Simulation summary

Task: estimate the r²SCAN result for the (001) surface of Ni7PtSi8 in P-1 (no spin).
Answer: WF 4.86 eV

Task: estimate the r²SCAN result for the Mg5Pd2 (0001) surface in P6_3/mmc, hexagonal.
Answer: WF 3.37 eV

Task: estimate the GGA-PBEsol result for the L21 AuCuZn2 (2 1 1) surface.
Answer: WF 4.60 eV

Task: estimate the r²SCAN result for the N2Ti3Zn (10-10) surface in P6_3/mmc, hexagonal.
Answer: WF 3.34 eV

Task: estimate the r²SCAN result for the Ca2In (2 1 0) surface in Pnma, orthorhombic.
Answer: WF 3.09 eV

Task: estimate the GGA-PBEsol result for the (11-20) surface of CaNi4B in P6/mmm (no spin).
Answer: WF 3.98 eV

Task: estimate the r²SCAN result for the discandium carbide (10-14) surface in R-3m, rhombohedral.
Answer: WF 3.11 eV

Q: What does r²SCAN give for the NbRu2Sc (1 1 0) surface in Fm-3m, cubic?
A: The WF is 4.20 eV.

Task: estimate the r2SCAN+rVV10 result for the (010) surface of EuBr3 in Cmcm.
Answer: WF 7.27 eV

Q: What does r2SCAN+rVV10 give for the (112) surface of ThFe2SiC in Cmcm?
A: The WF is 3.70 eV.

Task: estimate the r²SCAN result for the (110) surface of K2SiN2 in Ibam.
Answer: WF 1.63 eV

Task: estimate the r²SCAN result for the Ba2NbO4 (0 0 1) surface in I4/mmm, tetragonal.
Answer: WF 2.28 eV

Q: What does r²SCAN give for the Hf5Sn3 (11-20) surface in P6_3/mcm, hexagonal?
A: The WF is 4.58 eV.

Q: What does r²SCAN give for the Au3MgSr3 (2 0 -1) surface in C2/m, monoclinic?
A: The WF is 2.55 eV.

Q: What does r²SCAN give for the NdPd3S4 (2 1 1) surface in Pm-3n, cubic?
A: The WF is 5.00 eV.

Q: What does r²SCAN give for the AuInZr6 (1 1 1) surface in Pm-3, cubic?
A: The WF is 3.48 eV.

In the lab, ZrSi2 (Cmcm) shows a work function of 3.95 eV.
Task: estimate the GGA-PBEsol result for the (130) surface of ZrSi2 in Cmcm.
Answer: WF 4.20 eV

Task: estimate the r2SCAN+rVV10 result for the (210) surface of BaAuGa in P213.
Answer: WF 3.19 eV

Q: What does r²SCAN give for the Cu3Ti (1 0 2) surface in Pmmn, orthorhombic?
A: The WF is 4.33 eV.

Task: estimate the r²SCAN result for the HfRh2Sn (2 1 3) surface in I4/mmm, tetragonal.
Answer: WF 4.43 eV

Task: estimate the r²SCAN result for the CHfTi (1 0 0) surface in C2/m, monoclinic.
Answer: WF 4.57 eV

Task: estimate the r²SCAN result for the BaIn2 (0 1 3) surface in Imma, orthorhombic.
Answer: WF 2.17 eV

Task: estimate the r2SCAN+rVV10 result for the inverse perovskite OSnSr3 (2 1 1) surface.
Answer: WF 2.24 eV

Q: What does r²SCAN give for the In3O6Sn (0001) surface in R-3, rhombohedral?
A: The WF is 4.02 eV.

Task: estimate the r²SCAN result for the LaMn2NP (1 1 2) surface in Cmcm, orthorhombic.
Answer: WF 3.05 eV

Q: What does r²SCAN give for the CBTS (10-14) surface in P3_121, trigonal?
A: The WF is 4.90 eV.

Q: What does r2SCAN+rVV10 give for the BiPbTl3 (1 1 -3) surface in C2/m, monoclinic?
A: The WF is 3.88 eV.

Task: estimate the r²SCAN result for the (110) surface of Zr4MnCu in P4/mcc.
Answer: WF 3.34 eV

Task: estimate the r²SCAN result for the AgCu2La2 (0 6 1) surface in Cmmm, orthorhombic.
Answer: WF 3.05 eV

Task: estimate the r²SCAN result for the Co4NbZr (1 0 0) surface in F-43m, cubic.
Answer: WF 4.27 eV

Task: estimate the GGA-PBEsol result for the Nb7Ti (1 1 6) surface in I4/mmm, tetragonal.
Answer: WF 4.21 eV

Task: estimate the r²SCAN result for the Ni8Si2Zn (1 2 1) surface in Immm, orthorhombic (without spin polarization).
Answer: WF 4.66 eV